Simulation summary

At the GGA-PBEsol level, MoCo$_2$ (P6$_3$/mmc) shows a bulk modulus B of 299 GPa.
At the r²SCAN level, NiCu$_2$Ag (P4/mmm) shows an E$_f$ of 0.16 eV atom⁻¹.
At the GGA-PBEsol level, TiV$_2$NbSe$_8$ (Cmm2) shows a DOS near E$_F$ (about ±0.4 eV) of 0.648 states/eV per atom and an electron spin polarization in an energy window around E$_F$ of 25.89 %.
At the GGA-PBEsol level, HgZnS2 (P3m1) shows a minimum optical phonon frequency ω$_{min}$ at the Γ point (imaginary modes negative) of 36.91 cm⁻¹.
At the GGA-PBE level, CsPbFBr2 (P4/mmm) (-2.25% uniaxial strain along [110]) shows a cell volume per atom of 35.8 Å^3/atom.
At the revPBE+D3 level, Cd$_2$AsI (P3m1) (shear strain of +1.5% between the [0001] and [1$\bar{1}$00] directions) shows a minimum optical phonon frequency ω$_{min}$ at the Γ point (imaginary modes negative) of 28.97 cm⁻¹.
At the MACE-MPA-0 (machine-learned potential) level, Pb$_3$C$_2$Ge (P3m1) (remark: without LO-TO splitting) shows a maximum zone-center phonon frequency (no LO-TO splitting) of 418 cm⁻¹.
At the HSE level, Cs$_2$MnTe$_2$ (Ibam) (-3% [010] uniaxial strain) shows a largest on-site spin moment of 4.486 Bohr magnetons.